| compound | case | theory | remark | bulk energy difference ΔE, parent phase minus monoclinic (P21/c) phase [meV per cation] | vacuum level difference between the polar faces (positive minus negative) [eV] |
|---|---|---|---|---|---|
| a free-standing (111) film of 5 cation layers cut from polar orthorhombic (Pca21) ZrO2 | polar axis c, with 4 × (O replaced by 2 F) on each face per 46 Å² cell | r2SCAN on r2SCAN+rVV10 geometries | not checked against measurements | 50.0 | -0.69 |